First-principles data

UGeS (space group I4/mmm, No. 139) by hybrid DFT (HSE06) -> ΔE_f -1.42 eV/atom
ordered MoPtSe2.5Te1.5 (space group Pm, No. 6) by vdW-DF3-opt1 (remark: doubtful: it includes the strain energy of another functional's geometry) -> ΔE_f -0.23 eV/atom
Ir2Nb3Ti3 (space group Pmm2, No. 25) by DFT (LDA) (remark: doubtful: it includes the strain energy of another functional's geometry) -> ΔE_f -0.54 eV/atom
CaYIr2Ga (space group Imm2) by hybrid DFT (HSE06) -> ΔE_f -0.79 eV/atom
P2S3 (space group Pnma) by PBEsol+D3 (remark: doubtful: it includes the strain energy of another functional's geometry) -> ΔE_f -0.28 eV/atom [experimental value: P2S3 (phase not stated): formation enthalpy = -19.2 kcal/mol, or -0.167 eV/atom (298 K)]
ordered RbKPbSn0.5Si0.5 (space group Amm2, No. 38) by vdW-DF-cx (remark: doubtful: it includes the strain energy of another functional's geometry) -> ΔE_f -0.05 eV/atom
La2IrO5 (space group I4/m) by MACE-MPA-0 (machine-learned potential) -> ΔE_f -2.62 eV/atom
PtHgF6 (space group R-3, No. 148) by DFT (r2SCAN) (remark: doubtful: it includes the strain energy of another functional's geometry) -> ΔE_f -1.57 eV/atom
Pd3InSn2 (space group P6/mmm), P6/mmm order with 30% unlike pairs by DFT-PBEsol -> ΔE_f -0.50 eV/atom
ordered Ta0.25Nb1.75N (space group P3m1, No. 156) by hybrid DFT (HSE06) -> ΔE_f -0.92 eV/atom
In3Ir3NbTa2 (space group Amm2, No. 38) by TM (remark: doubtful: it includes the strain energy of another functional's geometry) -> ΔE_f -0.30 eV/atom
Pb3SnMg4Sr4 (space group Pm, No. 6) by DFT (r2SCAN) -> ΔE_f -0.62 eV/atom
CuPt6Zr (space group P4/mmm, No. 123) by DFT-PBEsol -> ΔE_f -0.60 eV/atom
MgGeS3 (space group C2/c, No. 15) by DFT (r2SCAN) -> ΔE_f -0.87 eV/atom
Cu3AgMo2Nb2 (space group P4mm, No. 99) by DFT-PBEsol -> ΔE_f 0.23 eV/atom
Ta6Pt7 (space group R-3m) by hybrid DFT (HSE06) -> ΔE_f -0.55 eV/atom
Al3Pt7 (space group C2/m, No. 12) by DFT (LDA) (remark: doubtful: it includes the strain energy of another functional's geometry) -> ΔE_f -0.79 eV/atom
OsS2Cl12 (space group C2/m, No. 12) by vdW-DF-C09 (remark: doubtful: it includes the strain energy of another functional's geometry) -> ΔE_f -0.75 eV/atom
BaScLiSSe2 (space group Cmcm) by SevenNet-l3i5+D3(BJ) (machine-learned potential) -> ΔE_f -1.89 eV/atom
ZrRuSb (space group P31m) by AM05 -> ΔE_f -0.59 eV/atom
monoclinic BiBa2SbO6 by SevenNet-l3i5 (machine-learned potential) -> ΔE_f -2.04 eV/atom
Ni3Mo (space group Pmmn, No. 59) by optB88-vdW -> ΔE_f -0.11 eV/atom
BeAsP (space group Pna2_1, No. 33) by DFT-PBEsol -> ΔE_f -0.20 eV/atom
Na2Au2SeS5 (space group C2) by hybrid DFT (HSE06) -> ΔE_f -0.39 eV/atom